Computed values

r²SCAN+rVV10 gives polar orthorhombic (Pca21) HfO2 with Gd on 12.5% of the cation sites and compensating vacancies on 3.12% of the O sites ((001) film at -2% biaxial strain, one quasi-random Hf28Gd4O62 cell, single domain, axis 1 the long one and 3 along the polarization as counted from fluorite) (remark: not checked against measurements) a C44 of 82 GPa, a C55 of 78 GPa and a C66 of 116 GPa.
r²SCAN-D4//PBE0-D3(BJ) gives the gas-phase reaction V(OiPr)4 + NH3 → V(NH2)(OiPr)3 + iPrOH (remark: not checked against measurements) a reaction enthalpy at 298 K of 56.5 kJ mol⁻¹.
RPBE//r²SCAN+rVV10 gives the reaction Y* + 3 F* + 2 Hhfac(g) → Y vacancy + YF(hfac)2(g) + 2 HF(g) at a top Y atom (originally bonded to 8 F) on (010) YF3 surface (simulation cell with a 1.66 nm² cross-section parallel to the surface) (remark: r2SCAN+rVV10 missed its lab check on which materials etch) an overall ΔE per removed atom of 2.61 eV.
r²SCAN+rVV10 predicts that a neutral C atom on As's site in bare AlAs(110) surface (cell cross-section 1.36 nm² parallel to the surface) (remark: this method missed its lab check; may include the trapping of the dopant's carrier) has a surface segregation energy from the 6th atomic layer, negative if favorable of -0.05 eV, a total-energy difference E_2nd layer − E_6th layer of -0.31 eV, a ΔE_seg(L6→L3), negative for favourable segregation of 0.06 eV and a segregation energy from the sixth to the fourth atomic layer, negative if favourable of -0.04 eV.
r²SCAN+rVV10 gives Hf0.5Zr0.5O2 (Pca2₁) doped with Ti at 6.25% of the cation sublattice (Hf15Zr15Ti2O64 SQS supercell, one configuration, matched to the polar phase's (001) plane at 0% biaxial strain, own lowest-energy orientation) a unit-cell volume per cation site of 33.21 Å^3 and a σin-plane, mean (+ tensile, − compressive) of 0.0 GPa.
r2SCAN meta-GGA predicts that Mg_Al at the PSF on the (11-20) plane in AlN (P6_3mc) (fault vector 1/2[1-101], defect charge q = -1) has a Bader charge of Mg at the site nearest the fault plane of 1.69 e, a shortest interatomic distance from Mg at the site adjacent to the fault plane (closest site) of 1.987 angstrom, a QTAIM charge of Mg at a site remote from the fault of 1.69 e and a nearest-neighbor distance of Mg far from the fault of 2.023 angstrom.
r²SCAN ΔSCF on HSE06 geometries gives an Al atom (bonded to 4 O at 1.70 to 1.85 Å; 0.6 Å into the amorphous HfO2 from the SiO2/HfO2 interface nearest the channel's upper face) in a stack of Al-doped HfO2/SiO2 gate stack on Si(001) (remark: atoms' shifts narrowly missed their lab check; one small model of the interface) an Al 2p peak position in binding energy (zero at the Si VBM, one-point experimental calibration) of 75.50 eV.
transition-state theory on optB88-vdW//r²SCAN+rVV10 gives the reaction SiMe(NMe2)3 → SiMe(NMe2)2* + NMe2* (SiMe(NMe2)3 = tris(dimethylamino)(methyl)silane) on OH-terminated amorphous Al2O3 (7.2 OH nm⁻²) (surface cell area 1.11 nm², p = 10 Pa) (remark: r2SCAN+rVV10 missed its lab check on sticking probabilities; a lower path may exist; one patch of a glass that a learned potential made; the slab has a lower form; with estimated vibrations) a common logarithm of the forward reaction rate coefficient (per second, from the adsorbed state) at 250 °C of -4.8.
rev-vdW-DF2 predicts that atomic H adsorbed on Al-terminated θ-CuAl2(001) precovered with 13.7 O per nm² (1.46 nm² of surface per periodic cell) (remark: this method missed its lab check on clean surfaces; the surface itself rearranges; the layer rearranges into a lower form than its reference; the layer has a lower arrangement that the search missed; may include a further rebuilding of the surface) has an energy of formation from H2(g) of -0.25 eV and a weakening of adsorption relative to the clean surface (positive if weaker) of -0.16 eV.
transition-state theory on r²SCAN+rVV10 gives the reaction Si-CH3 + HCl → Si-Cl + CH4 of one molecule with one Si-CH3 bond in Si30C10O55H30 model of organosilicate glass (SiCOH) with a methyl-to-silicon ratio of 1:3 (attack at the Si of one SiO3C1 unit, 1.84 Å bond picked for low saddle-point energy, leaving C attached to 3 H and 1 Si at 111°, 111° and 111° to this bond) (remark: not checked against measurements; the glass is a bond-switching model; may be several orders of magnitude too high; no tunnelling or back reaction) a log10 rate coefficient (s⁻¹, molecule already at the bond, 25 °C) of -20.6 and a common logarithm of the rate per bond in s⁻¹ at sorption equilibrium with 1 bar of gas at 25 °C of -20.9.
r²SCAN-D4//ωB97X-D3(BJ) predicts that the formation of the Ti(NH2)⁺/F⁻ ion pair in electron collisions with free TiF(NH2) molecules (remark: not checked against measurements) has a thermochemical threshold at 0 K of 9.63 eV.
r²SCAN + Boltzmann transport with a constant mean free path predicts that LaPdSn (P-62m) (r2SCAN structure) (remark: this method missed its lab check; so anisotropic that a polycrystal's value can lie far from the mean) has a nH(295 K) from the magnitude of the mean Hall coefficient of 0.578 ×10²² cm⁻³ and a μH(295 K) per nm of mean free path of 2.35 cm² V⁻¹ s⁻¹.
rev-vdW-DF2 predicts that Si(OEt)4 adsorbed on bare CoSi2(111), ending in a Si-Co-Si trilayer (undissociated, 0.91 molecules/nm²) (remark: not checked against measurements) has an E_slab+ads − E_slab − E_ads,free of -1.39 eV.
HSE06 ΔSCF on r²SCAN geometries predicts that an In atom (with a share of the trapped electrons; neighbours O at 2.16, 2.18, 2.20 and 2.29 Å; nearest metal Ga at 2.64 Å; 2.96 Å from the defect) at interstitial H (charge -1; as a hydroxyl; nearest metals Zn at 2.7 Å, In at 2.8 Å, Ga at 2.8 Å, In at 3.0 Å and Zn at 3.1 Å) in low-density a-InGaZnO4 (ρ = 5.24 g/cm³) (remark: not checked against measurements; a learned potential made the glass; metals trap two of the electrons, and in HSE06 such forms are almost never as stable as charge +1; includes a lasting rearrangement of the glass; without the cell's charged background, about 0.2 eV higher per unit of positive charge) has an In 3d BE shift vs. mean In BE of the defect-free film of -0.69 eV.
a collision-limit estimate on ωB97M-V//PBE0-D3(BJ) gives the gas-phase reaction AlMe2(acac) → AlMe2 + acac (acac: acetylacetonato) (remark: not checked against measurements) a log10 k∞ (s⁻¹), upper bound, 200 °C of -43.3, a log10 k∞ (s⁻¹), upper bound, 300 °C of -32.1 and a log10 k∞ (s⁻¹), upper bound, 400 °C of -24.3.
r²SCAN + T-matrix gives Mg-site Ge in MgO (electrically neutral) (remark: not checked against measurements) a resonant frequency of phonon–defect scattering of 4.3 THz.